With r2SCAN+SOC, we obtain for a neutral missing Cu atom (V_Cu) (site 2 of 3) in Cu2GeTe3 (space group Fdd2, #43) (pure-element reservoirs, 24-atom supercell) (remark: doubtful: it includes the strain energy of another functional's geometry) a formation energy of 0.35 eV. With vdW-DF2, we obtain for a neutral Co-on-Ni antisite (Co_Ni) in NiCoLa (space group P-6m2, #187) (pure-element reservoirs, 24-atom supercell) (remark: doubtful: it includes the strain energy of another functional's geometry) a formation energy of 0.31 eV. With r2SCAN+SOC, we obtain for a neutral Se vacancy in TaNb4Se2S2 (space group C2/m) (27-atom cell, from the pure elements) (remark: doubtful: it includes the strain energy of another functional's geometry) a formation energy of 3.34 eV. With DFT-LDA, we obtain for a neutral missing Se atom (V_Se) (site 1 of 3) in Pt4S2Se3Te3 (space group Pm, #6) (pure-element reservoirs, 24-atom supercell) (remark: doubtful: it includes the strain energy of another functional's geometry) a formation energy of 1.89 eV. Calculations on a neutral Pd-on-Mo antisite (Pd_Mo) in MoPdP2 (space group P63/mmc, #194) (pure-element reservoirs, 32-atom supercell) with GGA-PBEsol yield a formation energy of 2.09 eV. Calculations on a neutral Ni-on-Pt antisite (Ni_Pt) (next to 7 Al and 1 Ni) in Al7CuNiPt3 (space group Amm2, #38) (pure-element reservoirs, 24-atom supercell) with r2SCAN+rVV10 (remark: doubtful: it includes the strain energy of another functional's geometry) yield a formation energy of 1.53 eV. Calculations on a neutral missing Ag atom (V_Ag) in L12 Cu3Ag (in the silver-rich limit, using a cell of 32 atoms) with GGA-PBEsol yield a formation energy of 1.29 eV. With WC, we obtain for the neutral Cl self-interstitial (Cl_i) in InBaLiCl6 (space group P312, #149) (pure-element reservoirs, 27-atom supercell) (remark: doubtful: it includes the strain energy of another functional's geometry) a formation energy of 0.35 eV. With r2SCAN meta-GGA, we obtain for a neutral missing Yb atom (V_Yb) in Ru2YbGe2 (space group I4/mmm, #139) (pure-element reservoirs, 25-atom supercell) (remark: doubtful) a formation energy of 4.19 eV. With GGA-PBEsol, we obtain for a neutral Sb-on-As antisite (Sb_As) (site 2 of 3) in Al6As5Sb (space group R3, #146) (pure-element reservoirs, 48-atom supercell) a formation energy of 0.73 eV. With PET-OMAD-S (machine-learned potential), we obtain for a neutral missing Y atom (V_Y) (site 2 of 2) in SnAu2Y2 (space group P42/mnm, #136) (pure-element reservoirs, 40-atom supercell) a formation energy of 3.01 eV. With PET-OMat-S (machine-learned potential), we obtain for the neutral B interstitial (B_i) in Ir3Ru (space group Pm-3m, #221) (in the ruthenium-rich limit, using a cell of 32 atoms) a formation energy of 0.63 eV. Calculations on a neutral Mo-on-Ta antisite (Mo_Ta) (next to 5 Mo and 9 Ta) in MoTa (space group P4/nmm, #129) (in the tantalum-rich limit, using a cell of 32 atoms) with r2SCAN meta-GGA yield a formation energy of 0.31 eV. Calculations on a neutral missing Li atom (V_Li) in LiH2SeI (space group Pmma, #51) (pure-element reservoirs, 40-atom supercell) with GGA-PBEsol yield a formation energy of 3.15 eV. Calculations on the neutral O interstitial (O_i) in Ti4BaS8 (space group R-3m, #166) (pure-element reservoirs, 26-atom supercell) with GGA-PBEsol yield a formation energy of -0.88 eV. Calculations on a neutral missing Zn atom (V_Zn) (site 2 of 3) in Zn5NbZr4 (space group P4/mmm, #123) (pure-element reservoirs, 40-atom supercell) with r2SCAN meta-GGA yield a formation energy of 1.55 eV. With PET-MAD-S 1.6 (machine-learned potential), we obtain for the neutral F self-interstitial (F_i) in BiSrBaF2 (space group I4mm, #107) (pure-element reservoirs, 25-atom supercell) a formation energy of -4.48 eV. With GGA-PBEsol, we obtain for a neutral missing Pt atom (V_Pt) in AlNiPtMg (space group F-43m, #216) (pure-element reservoirs, 32-atom supercell) a formation energy of 1.80 eV. Calculations on a neutral missing Sn atom (V_Sn) (next to 6 Ag, 2 In and 4 Sn) in Sn2InAg7Au2 (space group Amm2, #38) (pure-element reservoirs, 36-atom supercell) with HSE06 hybrid DFT (remark: doubtful: it includes the strain energy of another functional's geometry) yield a formation energy of -0.98 eV. Calculations on the neutral He interstitial (He_i) in Al5Ti4 (space group I4/mmm, #139) (in the aluminum-rich limit, using a cell of 27 atoms) with mBEEF (remark: doubtful: it includes the strain energy of another functional's geometry) yield a formation energy of 2.63 eV. Calculations on a neutral In-on-Sb antisite (site 1 of 5) in In6AlAs2Sb5 (space group Cm) (42-atom cell, from the pure elements) with r2SCAN+D3(BJ) (remark: doubtful: it includes the strain energy of another functional's geometry) yield a formation energy of 1.60 eV. Calculations on a neutral missing S atom (V_S) (site 2 of 6) in SnTiS3Se (space group P3m1, #156) (pure-element reservoirs, 36-atom supercell) with r2SCAN+rVV10 (remark: doubtful: it includes the strain energy of another functional's geometry) yield a formation energy of 2.01 eV. Calculations on a neutral missing Cd atom (V_Cd) (next to 1 Se and 3 Te) in Cd3MgSeTe3 (space group P3m1, #156) (pure-element reservoirs, 32-atom supercell) with SevenNet-l3i5 (machine-learned potential) yield a formation energy of 1.61 eV. With PET-MAD-S 1.6 (machine-learned potential), we obtain for a neutral Ca vacancy in CaCuO2 (space group Cmcm) (32-atom cell, from the pure elements) a formation energy of 5.95 eV. Calculations on a neutral missing Zr atom (V_Zr) in CuMoZr2 (space group Fm-3m, #225) (pure-element reservoirs, 32-atom supercell) with r2SCAN+rVV10 (remark: doubtful) yield a formation energy of 3.66 eV. Calculations on a neutral Ga-on-C antisite (Ga_C) in GaHf3C2 (space group P63/mmc, #194) (pure-element reservoirs, 36-atom supercell) with GGA-PBEsol yield a formation energy of 4.32 eV. With DFT-LDA, we obtain for a neutral missing Se atom (V_Se) in YSeF (space group P4/nmm, #129) (pure-element reservoirs, 24-atom supercell) (remark: doubtful: it includes the strain energy of another functional's geometry) a formation energy of 4.38 eV. Calculations on a neutral Pt interstitial in V2Pt3Se5Te5 (space group P1) (30-atom cell, from the pure elements) with r2SCAN+rVV10 (remark: doubtful: it includes the strain energy of another functional's geometry) yield a formation energy of 0.47 eV. Calculations on a neutral missing Al atom (V_Al) (site 2 of 4) in Al4Pt2WTi (space group Pmm2, #25) (pure-element reservoirs, 32-atom supercell) with HSE06 hybrid DFT (remark: doubtful: it includes the strain energy of another functional's geometry) yield a formation energy of 2.66 eV. With HSE06 hybrid DFT, we obtain for a neutral Ga-on-Ca antisite (Ga_Ca) in GaNi2Ca2C (space group Immm, #71) (pure-element reservoirs, 24-atom supercell) (remark: doubtful: it includes the strain energy of another functional's geometry) a formation energy of 1.81 eV. With MACE-MPA-0 (machine-learned potential), we obtain for the neutral C interstitial (C_i) in Co8Ge (space group I4/mmm, #139) (in the germanium-rich limit, using a cell of 27 atoms) a formation energy of 0.76 eV. Calculations on a neutral missing S atom (Va_S) (site 1 of 10) in V3S5 (space group P1, #1) (in the vanadium-rich limit, using a cell of 32 atoms) with r2SCAN meta-GGA (remark: doubtful) yield a formation energy of 1.05 eV.